Simulation summary

Calculations on the reaction OMe* + MoOCl4 → MoOCl4(OMe)* (bound by one of its O in the place of that OMe) on SiO2(101) (α-cristobalite, OCH3 coverage 4.9 nm⁻²) (slab cell with a surface area of 1.63 nm²) with optB88-vdW//r2SCAN+rVV10 (remark: r2SCAN+rVV10 missed its lab check on barriers; an unconfirmed saddle) yield an activation energy from the adsorbed state of 1.24 eV and a ΔE_TS (vs. separated reactants) of 0.46 eV.
Calculations on the reaction Mo(cht)(CO)3 → C10H7MoO3* + H* (by C-H scission; Mo(cht)(CO)3 = tricarbonyl(cycloheptatriene)molybdenum) on bare Co(0001) (0.84 nm² cell) with r2SCAN+rVV10 (remark: this method missed its lab check on barriers; a higher saddle may lie on the way; a lower path may exist; crowded by its periodic images; other bonds change too) yield an activation energy from the adsorbed state of 1.05 eV and a ΔE_TS (vs. separated reactants) of -1.83 eV.
Calculations on the reaction C2H5S* → C2H5* + S* at a full inhibitor layer of diethyl disulfide (bound by Et2S2 → 2 C2H5S*; 2.7 per nm²) on bare (110) face of tungsten (slab cell with a surface area of 1.48 nm²) with optB88-vdW//r2SCAN+rVV10 (remark: r2SCAN+rVV10 missed its lab check on layers' densities and losses) yield an activation energy E_a of 0.31 eV.
With RPBE//r2SCAN+rVV10, we obtain for the reaction HfCp(OMe)3 → Hf(C5H5)(OMe)2* + OMe* (HfCp(OMe)3 = (cyclopentadienyl)trimethoxohafnium) on bare C54-phase TiSi2(001) (slab cell with a surface area of 1.57 nm²) (remark: r2SCAN+rVV10 missed its lab check on barriers; other bonds change too; the slab has a lower form) an activation energy from the adsorbed state of 0.43 eV and a ΔE_TS (vs. separated reactants) of -0.60 eV.
With RPBE//r2SCAN+rVV10, we obtain for the reaction Ru(C6H6)(chd) → C12H13Ru* + H* (by C-H scission; Ru(C6H6)(chd) = (benzene)(1,3-cyclohexadiene)ruthenium) on bare (111) face of copper (slab cell with a surface area of 0.88 nm²) (remark: r2SCAN+rVV10 missed its lab check on barriers) an activation energy from the adsorbed state of 1.31 eV and a ΔE_TS (vs. separated reactants) of 1.86 eV.
Calculations on the reaction MoO2Cl2 → MoO2Cl* + Cl* on (110)-oriented Mo with a (2×1) superstructure of O in threefold hollows (one O per two surface Mo atoms) (slab cell with a surface area of 1.12 nm²) with optB88-vdW//r2SCAN+rVV10 (remark: r2SCAN+rVV10 missed its lab check on barriers; a bond of the adsorbed molecule is much longer than in the gas; a lower path may exist; its electronic state is in doubt; other bonds change too; the path was followed in a higher electronic state) yield an activation energy from the adsorbed state of 0.37 eV.
With rev-vdW-DF2//r2SCAN+rVV10, we obtain for the reaction Ru(acac)2(CO)* + H2 → RuH(acac)(CO)* + Hacac on amorphous TiO2 with 4.1 OH per nm², carrying the product of Ru(acac)2(CO)2 → Ru(acac)2(CO)* + CO (1.46 nm² cell) (remark: not checked against measurements; one patch of a glass that a learned potential made) an activation energy from the adsorbed state of 0.90 eV, a ΔE_TS (vs. separated reactants) of 0.82 eV, a reaction energy to the adsorbed products, relative to the separated reactants of 0.76 eV, a ΔE, separated reactants → separated products of 1.07 eV and a desorption energy of the gaseous by-product of 0.31 eV.
With ωB97M-V//r2SCAN+rVV10, we obtain for the reaction O-H* + Si2H6 → O-SiH2(SiH3)* + H2 on amorphous HfO2 surface bearing 6.7 OH groups per nm² (slab cell with a surface area of 1.19 nm²) (remark: r2SCAN+rVV10 missed its lab check on barriers; one patch of a glass that a learned potential made) an activation energy from the adsorbed state of 1.05 eV and a ΔE_TS (vs. separated reactants) of 0.38 eV.
With ωB97M-V//r2SCAN+rVV10, we obtain for the reaction Co(CO)2* + H2 → CoH(CO)2* + H* (with that H on an atom that held the fragment) on O-Co(CO)2*-modified a-Al2O3 (7.2 OH per square nanometre), the chemisorbed product of O-H* + CoCp(CO)2 → O-Co(CO)2* + CpH (slab cell with a surface area of 1.11 nm²) (remark: not checked against measurements; one patch of a glass that a learned potential made; the slab has a lower form) an activation energy from the adsorbed state of 0.91 eV, a ΔE_TS (vs. separated reactants) of 0.80 eV and a reaction energy to the adsorbed products, relative to the separated reactants of 0.40 eV.
With HSE06-D3(BJ)//r2SCAN+rVV10, we obtain for the reaction Si(nPr)(OMe)3 → Si(nPr)(OMe)2* + OMe* (with one of the surface's OH pulled off it and onto the Si in the product's settled form, so that the unit has no bond to the surface; Si(nPr)(OMe)3 = trimethoxy(propyl)silane) on Cu2O(100) surface bearing 5.6 bridging OH groups per nm², representing the native oxide of copper (slab cell with a surface area of 1.43 nm²) (remark: r2SCAN+rVV10 missed its lab check on barriers; a lower path may exist) an activation energy from the adsorbed state of 1.30 eV and a ΔE_TS (vs. separated reactants) of 0.11 eV.
Calculations on the reaction Mo(C6H6)2 → C12H11Mo* + H* (by C-H scission, on the surface's metal atoms) on bare c-TaN(100) (distorted) (slab cell with a surface area of 1.54 nm²) with rev-vdW-DF2//r2SCAN+rVV10 (remark: r2SCAN+rVV10 missed its lab check on barriers; a lower, reacted state exists; a structure isn't fully relaxed; its electronic state is in doubt; the ideal slab's distortion is peculiar to this cell; the saddle may be that of another motion) yield an activation energy from the adsorbed state of 1.59 eV.
Calculations on the reaction Ge-H* + MoOCl4 → Ge-MoOCl3* + HCl on OH/H-terminated Si0.5Ge0.5(100) (Si-OH and Ge-H on every dimer, alternating from side to side along the row) (slab cell with a surface area of 1.22 nm²) with rev-vdW-DF2//r2SCAN+rVV10 (remark: r2SCAN+rVV10 missed its lab check on barriers; an electron probably moves on adsorption; one random arrangement of the alloy) yield an activation energy from the adsorbed state of 0.92 eV.
With RPBE//r2SCAN+rVV10, we obtain for the reaction MoCl5 → MoCl4* + Cl* on ruthenium (0001) surface with an ordered (2×2) oxygen adlayer in hcp hollows at 1/4 monolayer coverage (slab cell with a surface area of 1.01 nm²) (remark: r2SCAN+rVV10 missed its lab check on barriers) an activation energy from the adsorbed state of 0.07 eV and a ΔE_TS (vs. separated reactants) of -1.34 eV.
With optB88-vdW//r2SCAN+rVV10, we obtain for the reaction [C4H7O2]* + Ru(tmm)(CO)3 → [C4H7O2]Ru(tmm)(CO)2* + CO (Ru(tmm)(CO)3 = tricarbonyl(trimethylenemethane)ruthenium) at a full inhibitor layer of butanoic acid (bound by nPrCOOH → C4H7O2* + ½ H2; 5.6 per nm²), less one molecule per cell, on TiN (100), bare (slab cell with a surface area of 1.78 nm²) (remark: not checked against measurements; from a constrained structure, not a true saddle; its electronic state is in doubt) an activation energy from the adsorbed state of 4.60 eV.
With rev-vdW-DF2//r2SCAN+rVV10, we obtain for the reaction Hf(MeCp)2Me(OMe) → C14H19HfO* + H* (by C-H scission; Hf(MeCp)2Me(OMe) = methoxo(methyl)bis(methylcyclopentadienyl)hafnium) on bare Pt(111) (1.07 nm² cell) (remark: r2SCAN+rVV10 missed its lab check on barriers; its electronic state is in doubt) an activation energy from the adsorbed state of 0.91 eV and a ΔE_TS (vs. separated reactants) of -0.83 eV.
Calculations on the reaction Ru(acac)2(CO)2 → Ru(acac)2(CO)* + CO (Ru(acac)2(CO)2 = bis(acetylacetonato)dicarbonylruthenium) on hydroxylated monoclinic ZrO2(-111), with 4.5 bridging OH per nm² (1.33 nm² cell) with HSE06-D3(BJ)//r2SCAN+rVV10 (remark: r2SCAN+rVV10 missed its lab check on barriers; crowded by its periodic images; includes a rearrangement of the surface; the adsorbed molecule has a nearly broken bond) yield an activation energy from the adsorbed state of 2.66 eV.
With rev-vdW-DF2//r2SCAN+rVV10, we obtain for the reaction O-H* + MoF6 → O-MoF5* + HF on hydroxylated rutile SnO2(110) with terminal and bridging OH at 4.7 and 4.7 per nm² respectively (slab cell with a surface area of 1.29 nm²) (remark: r2SCAN+rVV10 missed its lab check on barriers; a lower path may exist; a proton moves first, over the path's highest saddle; includes a surface proton's move; other bonds change too; sensitive to the slab's thickness) an activation energy from the adsorbed state of 0.24 eV.
With r2SCAN+rVV10, we obtain for the reaction Si-H* + RuCp2 → Si-Ru(C5H5)* + CpH (RuCp2 = bis(cyclopentadienyl)ruthenium) on (0001) surface of β-Si3N4 bearing 6.0 Si-H bonds and 6.0 NH groups per square nanometer (slab cell with a surface area of 1.50 nm²) (remark: this method missed its lab check on barriers; a lower path may exist) an activation energy from the adsorbed state of 2.62 eV and a ΔE_TS (vs. separated reactants) of 1.99 eV.
Calculations on the reaction Ru(dmbd)(CO)2* + H2 → RuH(CO)2(dmbd·H)* (and then RuC8H12O2 leaves to the gas) on Si(100)-(2×1), with one H on each dimer atom, carrying the product of Ru(dmbd)(CO)3 → Ru(dmbd)(CO)2* + CO (slab cell with a surface area of 1.18 nm²) with optB88-vdW//r2SCAN+rVV10 (remark: not checked against measurements; an approximate top, which may be no true saddle) yield an activation energy from the adsorbed state of 1.14 eV and a ΔE_TS (vs. separated reactants) of 1.04 eV.
Calculations on the reaction [C4H9S]* + Ru(EtCp)2 → EtCp* + [C4H9S]Ru(EtCp) (Ru(EtCp)2 = bis(ethylcyclopentadienyl)ruthenium) at a full inhibitor layer of butanethiol (bound by BuSH → C4H9S* + ½ H2; 6.5 per nm²) on NiAl (110), bare (slab cell with a surface area of 0.92 nm²) with optB88-vdW//r2SCAN+rVV10 (remark: not checked against measurements; a surface atom is drawn up, over an unknown barrier; an inhibitor lifts off the surface, over an unknown barrier; crowded by its periodic images; from a constrained structure, not a true saddle) yield an activation energy from the adsorbed state of 4.45 eV.
Calculations on the reaction C2H5O* → C2H4 + OH* at a full inhibitor layer of ethanol (bound by EtOH + OH* → C2H5O* + H2O; 5.7 per nm²) on wurtzite-type CoO(0001) surface with a bridging OH coverage of 5.7 nm⁻² (model of the native oxide of Co) (slab cell with a surface area of 1.40 nm²) with r2SCAN+rVV10 (remark: this method missed its lab check on layers' densities and losses; the initial surface has a lower form; the reference surface relaxed to a lower form) yield an activation energy E_a of 1.98 eV, a reaction energy to the adsorbed products of 0.14 eV and a ΔE_rxn (separated products) of 1.05 eV.
Calculations on the reaction O-H* + HfCp(OMe)3 → O-Hf(OMe)3* + CpH (HfCp(OMe)3 = (cyclopentadienyl)trimethoxohafnium) on model Ru native oxide: disordered RuO2 overlayer on Ru(0001), 3.8 OH per nm² (slab cell with a surface area of 1.57 nm²) with optB88-vdW//r2SCAN+rVV10 (remark: r2SCAN+rVV10 missed its lab check on barriers; includes a change of the surface's moments; includes a rearrangement of the surface; its electronic state is in doubt; one patch of a glass that a learned potential made) yield an activation energy from the adsorbed state of 1.34 eV.
Calculations on the reaction C4H12NOSi* + H* → C4H13NOSi at a full inhibitor layer of bis(dimethylamino)dimethylsilane (bound by SiMe2(NMe2)2 + H* → SiC4H12N* + C2H7N; 2.0 per nm²) on amorphous MoO3 with 4.1 OH per nm² (a model of molybdenum's native oxide) (1.46 nm² cell) with HSE06-D3(BJ)//r2SCAN+rVV10 (remark: r2SCAN+rVV10 missed its lab check on layers' densities and losses; one patch of a glass that a learned potential made) yield an activation energy E_a of 1.80 eV and a ΔE_rxn (separated products) of 2.02 eV.
Calculations on the reaction C4H10O3P* + H* → C4H10 + HO3P* at a full inhibitor layer of butylphosphonic acid (bound by BuPO3H2 + OH* → PC4H10O3* + H2O; 1.4 per nm²) on a-WO3 surface (4.1 OH nm⁻²) representing the native oxide of tungsten (slab cell with a surface area of 1.46 nm²) with optB88-vdW//r2SCAN+rVV10 (remark: r2SCAN+rVV10 missed its lab check on layers' densities and losses; a lower path may exist; one patch of a glass that a learned potential made) yield an activation energy E_a of 2.65 eV.
Calculations on the reaction MoOCl3* + H2 → MoHOCl2* + HCl on amorphous Ta2O5 at 4.7 OH per nm² with surface O-MoOCl3* formed via O-H* + MoOCl4 → O-MoOCl3* + HCl (slab cell with a surface area of 1.27 nm²) with optB88-vdW//r2SCAN+rVV10 (remark: not checked against measurements; a lower path may exist; one patch of a glass that a learned potential made; the precursor's own reaction is doubtful; the slab has a lower form) yield an activation energy from the adsorbed state of 1.10 eV and a ΔE_TS (vs. separated reactants) of 1.00 eV.
Calculations on the reaction MoF6 → MoF4* + F* + F* (in which further bonds part too) on bare (110) face of tantalum (slab cell with a surface area of 1.23 nm²) with optB88-vdW//r2SCAN+rVV10 (remark: r2SCAN+rVV10 missed its lab check on barriers; a higher saddle may lie on the way; a lower path may exist; from a constrained structure, not a true saddle; its electronic state is in doubt; other bonds change too; the adsorbed molecule has a nearly broken bond; the path was followed in a higher electronic state) yield an activation energy from the adsorbed state of 0.01 eV.
With optB88-vdW//r2SCAN+rVV10, we obtain for the reaction Ru(dmbd)(CO)3 → Ru(dmbd)(CO)2* + CO* (Ru(dmbd)(CO)3 = tricarbonyl(2,3-dimethylbutadiene)ruthenium) on pristine W-terminated WC(0001) surface (slab cell with a surface area of 0.88 nm²) (remark: r2SCAN+rVV10 missed its lab check on barriers; a lower path may exist; other bonds change too) an activation energy from the adsorbed state of 0.69 eV and a ΔE_TS (vs. separated reactants) of -4.30 eV.
Calculations on the reaction O-H* + Mo(PhEt)2 → O-Mo(PhEt)(PhEt·H)* (Mo(PhEt)2 = bis(ethylbenzene)molybdenum) on OH-terminated 4H-SiC(0001) (one OH per surface Si atom) (slab cell with a surface area of 0.98 nm²) with rev-vdW-DF2//r2SCAN+rVV10 (remark: r2SCAN+rVV10 missed its lab check on barriers; a lower path may exist; an electron probably moves on adsorption; crowded by its periodic images; on the hexagonally stacked one of this polytype's two terraces) yield an activation energy from the adsorbed state of 2.41 eV.
With rev-vdW-DF2//r2SCAN+rVV10, we obtain for the reaction O-H* + Hf(NEtMe)4 → O-Hf(NEtMe)3* + HNEtMe (Hf(NEtMe)4 = tetrakis(ethylmethylamido)hafnium) on ZnO(0001) (wurtzite, hydroxylated, bridging OH 5.6/nm²) (slab cell with a surface area of 1.08 nm²) (remark: r2SCAN+rVV10 missed its lab check on barriers; crowded by its periodic images; includes a rearrangement of the surface; other bonds change too; the polar slab has an unscreened field) an activation energy from the adsorbed state of 0.54 eV.
With optB88-vdW//r2SCAN+rVV10, we obtain for the reaction O-H* + MoO2Cl2 → O-MoOCl2(OH)* on hydroxyl-covered hexagonal La2O3(0001) (OH coverage 10.0 nm⁻²) (slab cell with a surface area of 1.20 nm²) (remark: r2SCAN+rVV10 missed its lab check on barriers; a higher saddle may lie on the way; includes a surface proton's move; other bonds change too; the saddle may be that of another motion; the slab has a lower form; the surface has many forms, and lower ones may exist) an activation energy from the adsorbed state of 0.87 eV.